Simulation summary

Within r²SCAN molecular dynamics, one impact of a neutral 25 eV H atom on clean MgO(100) surface (incident along the normal, aimed at a point 0.1 Å from the highest Mg atom, on a line that passes 0.10 Å from Mg at the top and 0.09 Å from O 2.1 Å below the top, slab at 0 K, at the moment of the greatest force on the projectile) (remark: the pseudopotentials make the closest collision's repulsion too high; one trajectory, not a mean) is found to have a force on the projectile of 100.9 eV/Å, a distance from the projectile to the nearest Mg atom of 0.68 Å, a depth of the projectile (below the host's highest atom, negative above it) of -0.61 Å and a kinetic energy of the projectile of 0.89 eV.
Within r²SCAN molecular dynamics, one impact of a neutral 15 eV Ar atom on chlorinated monoclinic HfO2(-111), with 2.3 terminal Cl and 6.9 bridging Cl per nm² (incident along the normal, aimed at a point 0.1 Å from the highest atom, which is Cl, on a line that passes 0.07 Å from Cl 2.1 Å above the top and 0.70 Å from Hf 0.2 Å below the top, slab at 0 K, at the moment of the greatest force on the projectile) (remark: one trajectory, not a mean) is found to have a force on the projectile of 20.7 eV/Å, a distance from the projectile to the nearest Cl atom of 1.82 Å and a depth of the projectile (below the host's highest atom, negative above it) of -3.68 Å.